Calculated properties

SevenNet-l3i5 (machine-learned potential) predicts that intermetallic Ag5Cu3 (space group C2/m) has a cell volume per atom of 15.8 Å³/atom.